| compound | space group | system | theory | remark | average outward displacement of the defect's nearest neighbors [Å] | greatest distance moved by any host atom [Å] |
|---|---|---|---|---|---|---|
| YPt₃Ga₄ | No. 123 | neutral Y-site vacancy, 32-atom cell | r²SCAN | - | -0.004 | 0.074 |
| ordered Zr₀.₇₅Ti₀.₂₅N | No. 2 | neutral Ti-site vacancy, 32-atom cell | r²SCAN | - | 0.140 | 0.149 |
| WRuCu₂Al₆ | No. 38 | neutral antisite Ru on the Al sublattice (site 3 of 6), 30-atom cell | r²SCAN | - | -0.007 | 0.224 |
| Pd6CuGa | P4/mmm | neutral Pd vacancy (site 1 of 2), 32-atom cell | r²SCAN | - | -0.050 | 0.086 |
| NbMo2ReS8 | Imm2 | neutral S vacancy (site 4 of 4), 24-atom cell | r²SCAN+D3(BJ) | - | -0.024 | 0.050 |
| Pd₃AuTe₈ | No. 12 | neutral antisite Au on the Pd sublattice (site 2 of 2), 36-atom cell | r²SCAN | doubtful: the cell, or its vacuum, may be too small for this result | 0.115 | 0.307 |
| Ag4Al7 | P1 | neutral Ag vacancy (site 4 of 4), 33-atom cell | r²SCAN | - | -0.055 | 0.177 |
| Hf₂FeIr₂CoGa₂ | No. 115 | neutral Co-site vacancy, 32-atom cell | r²SCAN | doubtful: the run may have ended in a false, metastable or unconverged electronic or spin state | -0.066 | 0.126 |